{"compound": "CuZn", "space_group": "Pm-3m, no. 221", "system": "tensile loading in the [111] direction, uniaxial stress state", "method": "DFT (r2SCAN)", "remark": "past the first instability in r2SCAN", "separation of the copper–zinc neighbours most extended by the load at 20% applied tensile strain [angstrom]": 3.034}